Calculated properties

G0W0 with the Bethe-Salpeter equation (from r2SCAN) predicts that Ba1 Bi2 O6 (P-31m, #162) has a calculated optical gap by G0W0 and the Bethe-Salpeter equation of 2.90 eV, an energy of the lowest direct exciton by G0W0 and the Bethe-Salpeter equation of 2.96 eV and a calculated binding energy of the exciton that the optical gap counts of 0.44 eV. Experiment gives it an optical gap of 1.93 eV (diffuse reflectance).
G0W0 with the Bethe-Salpeter equation (from r2SCAN) gives Ba1 N8 O1 Si6 (Imm2, #44) a calculated optical gap by G0W0 and the Bethe-Salpeter equation of 5.79 eV, an energy of the lowest direct exciton by G0W0 and the Bethe-Salpeter equation of 5.88 eV and a calculated binding energy of the exciton that the optical gap counts of 0.64 eV.
G0W0 with the Bethe-Salpeter equation (from r2SCAN) gives hexagonal YGaO3 (P6_3cm, #185) a calculated optical gap by G0W0 and the Bethe-Salpeter equation of 5.03 eV, an energy of the lowest direct exciton by G0W0 and the Bethe-Salpeter equation of 5.03 eV and a calculated binding energy of the exciton that the optical gap counts of 0.34 eV.
G0W0 with the Wannier-Mott model (from r2SCAN) predicts that Cd2 Mg1 S3 (Cmc2_1, #36) (remark: with the binding by the Wannier-Mott model) has a calculated optical gap by G0W0 and the Bethe-Salpeter equation of 3.35 eV and an energy of the lowest direct exciton by G0W0 and the Bethe-Salpeter equation of 3.35 eV.
G0W0 with the Bethe-Salpeter equation (from r2SCAN) gives Sr2Hf7O16 (R-3) (remark: estimated for the indirect exciton, with the direct one at 6.13 eV) a calculated optical gap by G0W0 and the Bethe-Salpeter equation of 5.92 eV.
G0W0 with the Bethe-Salpeter equation (from r2SCAN) predicts that Bi2 Ge1 Se4 (R3m, #160) has a calculated optical gap by G0W0 and the Bethe-Salpeter equation of 0.39 eV, an energy of the lowest direct exciton by G0W0 and the Bethe-Salpeter equation of 0.41 eV and a calculated binding energy of the exciton that the optical gap counts of 0.05 eV.
G0W0 with the Bethe-Salpeter equation (from r2SCAN) gives hafnon (HfSiO4) (remark: estimated for the indirect exciton, with the direct one at 7.40 eV) a calculated optical gap by G0W0 and the Bethe-Salpeter equation of 7.02 eV. When HfSiO4 (amorphous) is measured, the band gap is 6.0 eV.
G0W0 with the Bethe-Salpeter equation (from r2SCAN) gives F13 Hf2 Na5 (C2/m, #12) a calculated optical gap by G0W0 and the Bethe-Salpeter equation of 9.16 eV, an energy of the lowest direct exciton by G0W0 and the Bethe-Salpeter equation of 9.18 eV and a calculated binding energy of the exciton that the optical gap counts of 2.34 eV.
G0W0 with the Bethe-Salpeter equation (from r2SCAN) gives Ag16 S24 Si7 Ti1 (P1, #1) a calculated optical gap by G0W0 and the Bethe-Salpeter equation of 2.05 eV and a calculated binding energy of the exciton that the optical gap counts of 0.45 eV.
G0W0 with the Wannier-Mott model (from r2SCAN) predicts that F1 Pr1 S1 (P4/nmm, #129) (remark: with the binding by the Wannier-Mott model; 4f levels left out) has a calculated optical gap by G0W0 and the Bethe-Salpeter equation of 2.81 eV. In experiments on it, the optical gap is 2.6 eV (tetragonal, PbFCl type, diffuse reflectance).
G0W0 with the Bethe-Salpeter equation (from r2SCAN) gives Hf1 O6 Si2 (Ibam, #72) (remark: estimated for the indirect exciton, with the direct one at 7.35 eV) a calculated optical gap by G0W0 and the Bethe-Salpeter equation of 7.10 eV.
G0W0 with the Bethe-Salpeter equation (from r2SCAN) predicts that Mg1 O6 Sr2 Te1 (C2/m, #12) has a calculated optical gap by G0W0 and the Bethe-Salpeter equation of 5.09 eV, an energy of the lowest direct exciton by G0W0 and the Bethe-Salpeter equation of 5.09 eV and a calculated binding energy of the exciton that the optical gap counts of 0.51 eV.
G0W0 with the Bethe-Salpeter equation (from r2SCAN) gives O4 Si1 Sr2 (Pnma, #62) a calculated optical gap by G0W0 and the Bethe-Salpeter equation of 5.59 eV, an energy of the lowest direct exciton by G0W0 and the Bethe-Salpeter equation of 5.67 eV and a calculated binding energy of the exciton that the optical gap counts of 0.81 eV.
G0W0 with the Bethe-Salpeter equation (from r2SCAN) predicts that Ca1 O6 Si1 Te1 (P312, #149) (remark: estimated for the indirect exciton, with the direct one at 5.73 eV) has a calculated optical gap by G0W0 and the Bethe-Salpeter equation of 5.43 eV.
G0W0 with the Bethe-Salpeter equation (from r2SCAN) predicts that O6 Sn1 Ti2 (P-31m, #162) (remark: estimated for the indirect exciton, with the direct one at 3.68 eV) has a calculated optical gap by G0W0 and the Bethe-Salpeter equation of 3.20 eV.
G0W0 with the Wannier-Mott model (from r2SCAN) gives S1 Se2 Te1 Zn4 (I-42m, #121) (remark: with the binding by the Wannier-Mott model) a calculated optical gap by G0W0 and the Bethe-Salpeter equation of 2.82 eV and an energy of the lowest direct exciton by G0W0 and the Bethe-Salpeter equation of 2.82 eV.